First-principles data

Na<sub>3</sub>TiF<sub>7</sub> [R3m, No. 160] | PBEsol | static dielectric constant ε<sub>0</sub> 12.0
MgSbSe<sub>2</sub>I [C2/m, No. 12], -1.6% axial strain in the [100] direction | r²SCAN | static dielectric constant ε<sub>0</sub> 23.8